{"compound": "ordered In0.5Ga0.5P", "space_group": "P-4m2, #115", "system": "lattice fixed to that of InGaAs2", "method": "PET-OMAD-S+D3(BJ) (machine-learned potential)", "c44 [GPa]": 41.58, "Hill-averaged Poisson ratio": 0.197, "longitudinal sound velocity v_l (polycrystalline) [km/s]": 4.635, "transverse wave speed c_T in a polycrystalline solid [km/s]": 2.846, "θ_D from the mean sound velocity [K]": 321.5}
{"compound": "full-Heusler NbFe2Al", "space_group": "Fm-3m", "system": "+1.5% biaxial strain in the (001) plane, other dimensions held", "method": "GGA-PBE", "mean nearest-neighbour (NN) spacing [Å]": 2.584, "shortest center-to-vertex distance in the Al coordination polyhedron [Å]": 2.584, "maximum first-shell bond length around aluminum [Å]": 2.584}
{"compound": "ordered Ge0.25Si0.75O2", "space_group": "P321, #150", "system": "ordered P321 structure with 50% unlike-atom pairs", "method": "rigid-ion Morse (force field)", "energy relative to the P3 ordering [meV atom⁻¹]": -0.004}
{"compound": "GeSnO3", "space_group": "Amm2, #38", "method": "RPBE", "effective mass of electrons [m_0]": 0.36}
{"compound": "Cs2MnCl6", "space_group": "Fm-3m, #225", "method": "GGA-PBEsol", "total magnetic moment per atom [μB per atom]": 0.33}
{"compound": "Cd3BiPAs2", "space_group": "P-6m2", "system": "on the lattice of Mg3BiPAs2", "method": "GGA-PBEsol", "mean nearest-neighbour (NN) spacing [Å]": 2.601, "Cd-site bond distance averaged over the first neighbor shell [Å]": 2.656}
{"compound": "MoSeTe", "space_group": "P-6m2, #187", "system": "+2.25% biaxial strain parallel to (0001)", "method": "r2SCAN meta-GGA", "theoretical lowest direct bandgap [eV]": 0.929}
{"compound": "In2Al3NP4", "space_group": "Cm, #8", "system": "-1% biaxial strain parallel to (010)", "method": "MACE-MPA-0 (machine-learned potential)", "ΔE vs. the undeformed cell [meV atom⁻¹]": 2.259, "average in-plane normal stress (+ tensile, − compressive) [GPa]": -1.813}
{"compound": "HfZr2TiO8", "space_group": "C222, #21", "system": "+1% biaxial strain parallel to (001)", "method": "GGA-PBEsol", "effective mass of electrons [m_0]": 0.85}
{"compound": "TaNbN2", "space_group": "P-6m2", "system": "+3.6% biaxial strain in the (10-10) plane", "method": "PET-OMat-S (machine-learned potential)", "ΔE vs. the undeformed cell [meV atom⁻¹]": 50.28, "average in-plane normal stress (+ tensile, − compressive) [GPa]": 19.98}
{"compound": "TaNbO5", "space_group": "Pmn21, #31", "system": "+1.5% biaxial strain parallel to (010)", "method": "HSE06@PBE", "theoretical lowest direct bandgap [eV]": 4.510}
{"compound": "In3Cu5O4", "space_group": "Cm, #8", "system": "-3% biaxial strain parallel to (010)", "method": "GGA-PBEsol", "remark": "doubtful: the average over energy may be far from the value at the Fermi level itself, and can even change the other way", "N(E) within ~0.4 eV of E_F [states/eV per atom]": 0.194}
{"compound": "In4PbI6", "space_group": "Pbam, #55", "method": "HSE03", "theoretical band gap [eV]": 1.94}
{"compound": "YSc4In2N7", "space_group": "R3m", "method": "GGA-PBEsol", "lattice constant a [Å]": 3.256, "cell parameter along the c axis [Å]": 54.98, "theoretical density [g/cm³]": 5.885, "mean nearest-neighbour (NN) spacing [Å]": 2.271, "shortest center-to-vertex distance in the Y coordination polyhedron [Å]": 2.338, "maximum first-shell bond length around yttrium [Å]": 2.363}
{"compound": "HfSnS4", "space_group": "Cmmm, #65", "method": "PET-OMat-S (machine-learned potential)", "atomic volume [Å³/atom]": 23.4}
{"compound": "ordered Cd0.25Zn0.75S", "space_group": "P3m1, #156", "method": "GGA-PBE", "lattice constant a [Å]": 3.927, "cell parameter along the c axis [Å]": 12.95, "theoretical density [g/cm³]": 4.193, "mean nearest-neighbour (NN) spacing [Å]": 2.379}
{"compound": "Y2ZrN2S2", "space_group": "P-6m2, #187", "method": "SevenNet-l3i5 (machine-learned potential)", "remark": "without LO-TO splitting", "top zone-centre optical mode [cm⁻¹]": 617}
{"compound": "BaCd", "space_group": "Pm-3m, #221", "method": "GGA-PBE", "ΔE_f [eV/atom]": -0.32}
{"compound": "Na2PdC2", "space_group": "P-3m1, #164", "system": "under biaxial strain of +2.4% in the (0001) plane, other dimensions fixed", "method": "GGA-PBEsol", "remark": "doubtful", "mean electronic dielectric constant ε_∞": 7.819, "zero-frequency electronic refractive index (directional average)": 2.796}
{"compound": "W2Re", "space_group": "Fmmm, #69", "system": "+1% biaxial strain parallel to (001)", "method": "GGA-PBEsol", "N(E) within ~0.2 eV of E_F [states/eV per atom]": 0.773, "average v_F [10⁵ m/s]": 6.584, "ΔE vs. the undeformed cell [meV atom⁻¹]": 5.178, "average in-plane normal stress (+ tensile, − compressive) [GPa]": 5.306}
{"compound": "SnWS5", "space_group": "C2, #5", "system": "strained +1.5% in shear between [010] and [100]", "method": "GGA-PBEsol", "remark": "doubtful: the cells may differ in a second way, such as a distortion that only some of them made, so their differences needn't come from the stated change", "mean nearest-neighbour (NN) spacing [Å]": 2.289, "shortest center-to-vertex distance in the Sn coordination polyhedron [Å]": 2.398, "maximum first-shell bond length around tin [Å]": 2.457}
{"compound": "WVSeTe3", "space_group": "P3m1, #156", "system": "+1.2% biaxial strain parallel to (0001)", "method": "rev-vdW-DF2", "largest local spin magnetic moment μ_spin [μ_B]": 0.872, "ΔE vs. the undeformed cell [meV atom⁻¹]": 2.884, "average in-plane normal stress (+ tensile, − compressive) [GPa]": 1.671}
{"compound": "SnNbMoSe6", "space_group": "P3m1, #156", "system": "under 4 GPa pressure", "method": "rev-vdW-DF2", "lattice constant a [Å]": 3.515, "cell parameter along the c axis [Å]": 17.57, "theoretical density [g/cm³]": 6.899, "mean nearest-neighbour (NN) spacing [Å]": 2.610, "shortest center-to-vertex distance in the Sn coordination polyhedron [Å]": 2.649, "maximum first-shell bond length around tin [Å]": 2.654}
{"compound": "Ir2Si", "space_group": "P63/mmc, #194", "system": "under 10 GPa pressure", "method": "r2SCAN meta-GGA", "atomic volume [Å³/atom]": 13.2}